{"formula": "surface-fluorinated (-111)-oriented monoclinic HfO2 (fluorine areal density 18.3 nm⁻²)", "case": "surface Hf atom (bonded to 3 O and 5 F; 2.1 Å below the adsorbate-free surface's top heavy atom) beside intact adsorbed HfCl4, coverage = 0.76/nm2", "xc": "HSE06 ΔSCF on r²SCAN+rVV10 geometries", "remark": "its lab check passed, but had no case like this; the surface is metastable, as it has a lower form; partly dissociated, with a bond stretched by over 18%; its calibration, in a metal, may not carry over; a bond of the surface opens; less sure for a transition metal in a compound", "Hf 4f7/2 core-level binding energy (CLBE, from the surface's pre-adsorption vacuum level, aligned to one measured peak) [eV]": 25.08}